wurtzite BeO (space group P63mc), vacancy of O next to interstitial H, charge -3, C1 symmetry by r²SCAN => length of the shortest H–Be bond at the defect center in a supercell of 104 lattice sites with single-k-point sampling 1.356 Å, total spin moment m_spin 0 Bohr magnetons